DFT results

Crystal & Symmetry & Method & Remark & Magnetization M [Bohr magnetons per atom] \\
\hline
V3AlBi & R3m & r²SCAN+rVV10 & the magnetic order is undecided & 0.07 \\
tetragonal Zn$_{2}$HgMgTe$_{4}$ & #121 & r²SCAN+rVV10 & - & 0.00 \\
Sr2SnWO6 & P1 & r2SCAN & - & 0.00 \\
orthorhombic FeBSe$_{3}$ & #58 & r²SCAN+rVV10 & - & 0.00 \\
orthorhombic HfSi$_{6}$ & #51 & r2SCAN & - & 0.00 \\
cubic Zr$_{16}$N$_{15}$ & #229 & r2SCAN & - & 0.00 \\
tetragonal AgLi$_{2}$AsS$_{4}$ & #82 & r2SCAN & - & 0.00 \\
monoclinic TaGaCoS$_{5}$ & #11 & r²SCAN+rVV10 & - & 0.00 \\
tetragonal Zn$_{3}$Mn$_{2}$V$_{5}$ & #129 & r2SCAN & the magnetic order is undecided & 0.32 \\
rhombohedral ordered In$_{2.5}$Al$_{0.5}$O$_{2}$ & #166 & r2SCAN & - & 0.00 \\
orthorhombic OsIr$_{2}$O$_{6}$ & #58 & r2SCAN & - & 0.00 \\
orthorhombic IrNbAlTe$_{5}$ & #62 & r²SCAN+rVV10 & - & 0.00 \\
Cu2AgIn3 & Cmmm & r2SCAN & - & 0.00 \\
orthorhombic MnRe & #26 & r2SCAN & - & 0.00 \\
trigonal TiMgTe & #156 & r²SCAN+rVV10 & - & 0.07 \\
hexagonal HfYGe$_{2}$N$_{5}$ & #187 & r2SCAN & - & 0.00 \\
trigonal Zn$_{5}$N$_{3}$ & #162 & r2SCAN & - & 0.00 \\
V3Ni6ZnGa2 & P-3m1 & r2SCAN & the magnetic order is undecided & 0.00 \\
Co3Sn3As4 & P21/c & r²SCAN+rVV10 & - & 0.07 \\
cubic Nb$_{2}$NiN$_{4}$ & #227 & r2SCAN & - & 0.00 \\
monoclinic Au$_{3}$YO$_{6}$ & #12 & r2SCAN & - & 0.00 \\
tetragonal RuAlO$_{4}$ & #109 & r²SCAN+U & - & 0.00 \\
monoclinic GeTaSe$_{4}$ & #13 & r²SCAN+rVV10 & - & 0.00 \\
monoclinic NbO$_{4}$SeF & #15 & r²SCAN+rVV10 & - & 0.00 \\